Simulation summary

At the r2SCAN meta-GGA level, trigonal Pd3In2 [P-3m1, trigonal] shows a N(E) within ~0.2 eV of EF of 0.444 states/eV per atom, an intraband plasma frequency ωp (isotropic average) of 6.702 eV, a ħω_p,ab of 6.855 eV, an intraband plasma energy for polarisation parallel to the c axis of 6.385 eV, a ρ0λ averaged over transport directions of 10.17 10⁻¹⁶ Ω m² and a ρ0λ within the basal plane of 9.552 10⁻¹⁶ Ω m².
At the r²SCAN+rVV10 level, tetragonal WAl3 [P4/mmm, tetragonal] (remark: doubtful) shows a N(E) within ~0.2 eV of EF of 0.428 states/eV per atom and a Fermi-surface average of vF of 6.477 10⁵ m/s.